Computed values

r2SCAN+rVV10 predicts that wurtzite AlN co-doped with Mg (4.17% of cation sites) and V (2.08% of cation sites) (zero stress, one Al45Mg2VN48 special quasirandom structure (SQS), single-domain) (remark: not checked against measurements) has an elastic stiffness coefficient c11 (Voigt notation) of 391 GPa, an elastic stiffness coefficient c12 (Voigt notation) of 139 GPa, an elastic stiffness coefficient c13 (Voigt notation) of 109 GPa, an elastic stiffness coefficient c33 (Voigt notation) of 359 GPa and an elastic stiffness coefficient c44 (Voigt notation) of 117 GPa.

scalar-relativistic LDA predicts that a pair of neutral Na and Zr atoms in vacuum (pair energy minus the sum of the isolated-atom energies, lowest state found) (remark: not checked against measurements) has a pair interaction energy at an interatomic distance of 0.5 Å of 904.1 eV, a pair interaction energy at an interatomic distance of 0.6 Å of 507.3 eV, a pair interaction energy at an interatomic distance of 0.7 Å of 293.9 eV, a pair interaction energy at an interatomic distance of 0.8 Å of 181.1 eV, a pair interaction energy at an interatomic distance of 0.9 Å of 118.1 eV and a pair interaction energy at an interatomic distance of 1 Å of 79.92 eV.

optB86b-vdW on r2SCAN geometries gives Pd impurity in titanium disilicide (space group Fddd) (chemical-potential range limited by precipitation of the pure elements or by vacancies forming spontaneously, without other compounds as competing phases) (remark: the same calculation in r2SCAN missed its lab check; this route is in doubt) an equilibrium activation energy Q for diffusion via Si vacancies in the Ti-rich limit, measured from its lowest-energy site of 2.06 eV and an equilibrium activation energy for diffusion by the Si vacancy mechanism, relative to its most stable site (Si-rich limit) of 4.08 eV.

r2SCAN+rVV10 gives an isolated slab of 4 cation layers cleaved from bulk rutile GeO2 (P42/mnm) along the (110) plane (2×1 supercell, 2 H2O adsorbed on each surface per 36 Å² cell) (remark: not checked against measurements) a cation-plane spacing d(1–2), numbered from the outermost plane, mean of top and bottom of 3.115 Å and a cation-plane spacing d(2–3), numbered from the outermost plane, mean of top and bottom of 3.112 Å.